hydrogenated amorphous silicon carbonitride (SiCN:H) with 39% H (modelled as Si36N22C28H54), reaction Si-N + CH3OH → Si-OCH3 + H-N of one molecule with one Si-N bond, at one 1.77 Å bond picked as typical, with the attacked Si bonded to 1 N and 3 C, and the leaving N to 3 Si at angles of 113° and 119° to the bond / PBE0-D3(BJ) on r2SCAN+rVV10 geometries (remark: the same calculation in r2SCAN+rVV10 missed its lab check on reaction energies; the glass is a bond-switching model) / reaction energy relative to the gas-phase molecule and the pristine glass (negative = exothermic): 0.54 eV